Compound, System, Method, Remark, Result
surface reaction CH₃C(CH)(O)O_ads → CH₃C(C)(O)O_ads + H_ads on single-crystal Ir(100), -, rev-vdW-DF2, -, "dTS(C-H), breaking bond 1.46 Å; imaginary frequency of the transition state (magnitude, rigid slab) 743 cm⁻¹; total net Bader charge of the adsorbed species in the TS geometry -0.93 e; ΔE_ZPE‡ for the forward reaction -0.14 eV"
reaction Co(acac)3* → Co(CH3C(O)CHC(CH2)O)(acac)2* + H* on Si-terminated CoSi2(111) precovered with 2.0 N(CH3)2 per nm², "1.49 nm² cell, acac: acetylacetonate", rev-vdW-DF2, -, "dTS(C-H), breaking bond 1.49 Å; imaginary frequency of the transition state (magnitude, rigid slab) 1263 cm⁻¹; total net Bader charge of the adsorbed species in the TS geometry -1.44 e; ΔE_ZPE‡ for the forward reaction -0.20 eV"
reaction Rh(MeCp)(chd)* + O* → Rh(cyclo[CH2CHCHCHCHCH])(MeCp)* + OH* on Rh(100), "chd: 1,3-cyclohexadiene", rev-vdW-DF2, -, "dTS(C-H), breaking bond 1.33 Å; TS H···O distance (bond formation) 1.25 Å; imaginary frequency of the transition state (magnitude, rigid slab) 1253 cm⁻¹; total net Bader charge of the adsorbed species in the TS geometry -0.64 e; ΔE_ZPE‡ for the forward reaction -0.17 eV"
reaction Mo(CH2CHCH2)Cp(CO)2* + O* → Mo(CH2CCH2)Cp(CO)2* + OH* on Mo(321) precovered with 10.8 O per nm², A = 1.67 nm², rev-vdW-DF2, "the barrier may be far too high, as the path may not begin at the reactant's lowest pose", "dTS(C-H), breaking bond 1.42 Å; TS H···O distance (bond formation) 1.23 Å; imaginary frequency of the transition state (magnitude, rigid slab) 1278 cm⁻¹; total net Bader charge of the adsorbed species in the TS geometry -2.75 e; ΔE_ZPE‡ for the forward reaction -0.28 eV"
elementary step CH₃CH(CH₃)OH* → CH₃C(CH₃)OH* + H* on CH₂CHCH₂-covered Ru(0001) with 2.9 preadsorbed CH₂CHCH₂ per nm², A = 1.02 nm², rev-vdW-DF2, -, "dTS(C-H), breaking bond 1.56 Å; imaginary frequency of the transition state (magnitude, rigid slab) 948 cm⁻¹; total net Bader charge of the adsorbed species in the TS geometry -0.20 e; ΔE_ZPE‡ for the forward reaction -0.17 eV"
surface reaction CH₃NH_ads → CH₂NH_ads + H_ads on single-crystal Pt(111), -, rev-vdW-DF2, -, "dTS(C-H), breaking bond 1.45 Å; imaginary frequency of the transition state (magnitude, rigid slab) 707 cm⁻¹; total net Bader charge of the adsorbed species in the TS geometry 0.06 e; ΔE_ZPE‡ for the forward reaction -0.17 eV"